Calculated properties

formula	symmetry	case	functional	density of states N(E) averaged over approximately EF ± 0.4 eV [states/eV per atom]	spin polarization near the Fermi level [%]	total magnetization of the cell [Bohr magnetons]	maximum local spin moment [Bohr magnetons]
Co4Fe3Ni5	P2/m	Cu on the Ni site (site 1 of 3), 1 in every 10 substituted	DFT-r2SCAN	0.634	-57.63	37.58	3.061